crystal	space group	theory	absolute value of the nuclear quadrupole coupling constant of cobalt [MHz]	highest pure quadrupole resonance frequency of cobalt [MHz]	silicon electric field gradient (Vzz) [×10²¹ V/m²]
Co1 Hf1 Si1	P4/nmm, #129	DFT (r2SCAN)	25.8	5.53	0.01